Within DFT (r2SCAN), Hf2SbZr (space group Cmcm) is found to have a theoretical density of 10.50 g/cm^3, an energy above the convex hull of competing phases of 8 meV atom⁻¹, a cohesive energy of the solid of 5.73 eV per atom and an electronic density of states at the Fermi level N(EF) of 0.78 per eV per atom.

Within r²SCAN+rVV10, AgBr2 (space group P-1) is found to have a theoretical density of 5.46 g/cm^3, an energy above the convex hull of competing phases of 27 meV atom⁻¹ and a cohesive energy of the solid of 2.33 eV per atom.

orthorhombic calcium manganite was studied in r²SCAN+U+rVV10, where its theoretical density equals 4.64 g/cm^3 and its energy above the convex hull of competing phases equals -2 meV atom⁻¹.

Within hybrid DFT (HSE06), Hg4STe3 (space group P-43m) is found to have a theoretical density of 7.68 g/cm^3 and an energy above the convex hull of competing phases of 26 meV atom⁻¹.

Ba2O6SrW (space group C2/m) was studied in DFT (r2SCAN), where its theoretical density equals 6.73 g/cm^3, its energy above the convex hull of competing phases equals -37 meV atom⁻¹ and its cohesive energy of the solid equals 6.08 eV per atom.

Within DFT (r2SCAN), Al2Cu2Se3Te (space group C2) is found to have a theoretical density of 4.94 g/cm^3, an energy above the convex hull of competing phases of 16 meV atom⁻¹ and a cohesive energy of the solid of 3.76 eV per atom.

LiN4ReSr2 (space group P2_1/m) was studied in r²SCAN+rVV10, where its theoretical density equals 6.00 g/cm^3, its energy above the convex hull of competing phases equals -163 meV atom⁻¹ and its cohesive energy of the solid equals 5.15 eV per atom.

Within DFT (r2SCAN), CaIr2Zr2 (space group I4/mmm) is found to have a theoretical density of 9.00 g/cm^3, an energy above the convex hull of competing phases of 1 meV atom⁻¹, a cohesive energy of the solid of 6.31 eV per atom and an electronic density of states at the Fermi level N(EF) of 0.70 per eV per atom.

Within DFT (r2SCAN), O20Sn7Ti3 (space group Amm2) is found to have a theoretical density of 6.17 g/cm^3, an energy above the convex hull of competing phases of 21 meV atom⁻¹ and a cohesive energy of the solid of 5.41 eV per atom.

Cu11V6O26 (space group P-1) was studied in r²SCAN+U, where its theoretical density equals 4.78 g/cm^3 and its energy above the convex hull of competing phases equals 6 meV atom⁻¹. As measured, it has a density of 4.776 g/cm³ (fingerite, from X-ray cell).

LuMg2 (space group Fd-3m) was studied in DFT (r2SCAN), where its theoretical density equals 5.01 g/cm^3, its energy above the convex hull of competing phases equals -8 meV atom⁻¹, its cohesive energy of the solid equals 2.63 eV per atom and its electronic density of states at the Fermi level N(EF) equals 0.81 per eV per atom.

Within DFT (r2SCAN), HfPd5 (space group Cmmm) is found to have a theoretical density of 12.64 g/cm^3, an energy above the convex hull of competing phases of -16 meV atom⁻¹, a cohesive energy of the solid of 5.12 eV per atom and an electronic density of states at the Fermi level N(EF) of 0.29 per eV per atom.

Within hybrid DFT (HSE06), M'-type dysprosium tantalate is found to have a theoretical density of 9.22 g/cm^3 and an energy above the convex hull of competing phases of -64 meV atom⁻¹.

Within DFT (r2SCAN), Be4O7W (space group F-43m) is found to have a theoretical density of 5.04 g/cm^3, an energy above the convex hull of competing phases of 36 meV atom⁻¹ and a cohesive energy of the solid of 6.31 eV per atom.

Within r²SCAN+rVV10, Cr2Li2O12P3 (space group P-1) is found to have a theoretical density of 3.15 g/cm^3, an energy above the convex hull of competing phases of 30 meV atom⁻¹ and a cohesive energy of the solid of 5.36 eV per atom.

Within r²SCAN+rVV10, PtIrTe3 (space group R-3m) is found to have a theoretical density of 10.78 g/cm^3, an energy above the convex hull of competing phases of 50 meV atom⁻¹, a cohesive energy of the solid of 4.57 eV per atom and an electronic density of states at the Fermi level N(EF) of 0.53 per eV per atom.

Within DFT (r2SCAN), brownmillerite GaO5ScSr2 is found to have a theoretical density of 4.82 g/cm^3, an energy above the convex hull of competing phases of -29 meV atom⁻¹ and a cohesive energy of the solid of 5.82 eV per atom.

Within r²SCAN+rVV10, BaPb3Te4 (space group Cmmm) is found to have a theoretical density of 7.23 g/cm^3, an energy above the convex hull of competing phases of 29 meV atom⁻¹ and a cohesive energy of the solid of 3.56 eV per atom.

Within DFT (r2SCAN), Ga7Pt3 (space group Im-3m) is found to have a theoretical density of 10.47 g/cm^3, an energy above the convex hull of competing phases of 9 meV atom⁻¹, a cohesive energy of the solid of 4.25 eV per atom and an electronic density of states at the Fermi level N(EF) of 0.23 per eV per atom.

AsIrLa (space group I4_1md) was studied in DFT (r2SCAN), where its theoretical density equals 10.14 g/cm^3, its energy above the convex hull of competing phases equals 52 meV atom⁻¹, its cohesive energy of the solid equals 5.80 eV per atom and its electronic density of states at the Fermi level N(EF) equals 0.52 per eV per atom.

Ti2VO4 (space group Imma) was studied in DFT (r2SCAN), where its theoretical density equals 4.55 g/cm^3, its energy above the convex hull of competing phases equals 92 meV atom⁻¹, its cohesive energy of the solid equals 6.47 eV per atom and its electronic density of states at the Fermi level N(EF) equals 0.27 per eV per atom.

Within DFT (r2SCAN), CNbZr3 (space group C2/m) is found to have a theoretical density of 6.77 g/cm^3, an energy above the convex hull of competing phases of 109 meV atom⁻¹, a cohesive energy of the solid of 6.56 eV per atom and an electronic density of states at the Fermi level N(EF) of 0.58 per eV per atom.

titanium trisulfide (space group P2_1/m) was studied in r²SCAN+D4, where its theoretical density equals 3.20 g/cm^3 and its energy above the convex hull of competing phases equals -21 meV atom⁻¹. Experiment gives it a density of 3.22 g/cm³ (pycnometry).

wurtzite-derived MoN4Zn3 was studied in r²SCAN+D4, where its theoretical density equals 6.02 g/cm^3 and its energy above the convex hull of competing phases equals -124 meV atom⁻¹.

Within DFT (r2SCAN), Ga6Mg2Mn (space group R-3m) is found to have a theoretical density of 5.40 g/cm^3, an energy above the convex hull of competing phases of 75 meV atom⁻¹, a cohesive energy of the solid of 2.72 eV per atom and an electronic density of states at the Fermi level N(EF) of 0.26 per eV per atom.

Within DFT (r2SCAN), Ba2PdSn3 (space group P6/mmm) is found to have a theoretical density of 6.19 g/cm^3, an energy above the convex hull of competing phases of 13 meV atom⁻¹, a cohesive energy of the solid of 3.76 eV per atom and an electronic density of states at the Fermi level N(EF) of 0.37 per eV per atom.

Bi2O9W2 (space group Pbcn) was studied in r²SCAN+rVV10, where its theoretical density equals 8.95 g/cm^3, its energy above the convex hull of competing phases equals -5 meV atom⁻¹ and its cohesive energy of the solid equals 5.69 eV per atom.

O12SnV4 (space group C2) was studied in r²SCAN+rVV10, where its theoretical density equals 3.49 g/cm^3, its energy above the convex hull of competing phases equals 57 meV atom⁻¹ and its cohesive energy of the solid equals 5.73 eV per atom.

LiTh2S3 (space group P-3m1) was studied in DFT (r2SCAN), where its theoretical density equals 7.01 g/cm^3, its energy above the convex hull of competing phases equals 13 meV atom⁻¹, its cohesive energy of the solid equals 5.69 eV per atom and its electronic density of states at the Fermi level N(EF) equals 0.27 per eV per atom.

MgPt2Ti (space group Fm-3m) was studied in DFT (r2SCAN), where its theoretical density equals 12.28 g/cm^3, its energy above the convex hull of competing phases equals 49 meV atom⁻¹, its cohesive energy of the solid equals 5.36 eV per atom and its electronic density of states at the Fermi level N(EF) equals 0.63 per eV per atom.

Within r²SCAN+rVV10, orthorhombic MgGeN2 (space group Pna21) is found to have a theoretical density of 4.44 g/cm^3, an energy above the convex hull of competing phases of -258 meV atom⁻¹ and a cohesive energy of the solid of 4.66 eV per atom. When it is measured, the density is 4.41 g/cm³ (X-ray density, X-ray powder diffraction).

AuGeTe (space group Pmn2_1) was studied in DFT (r2SCAN), where its theoretical density equals 8.22 g/cm^3, its energy above the convex hull of competing phases equals 34 meV atom⁻¹, its cohesive energy of the solid equals 3.23 eV per atom and its electronic density of states at the Fermi level N(EF) equals 0.33 per eV per atom.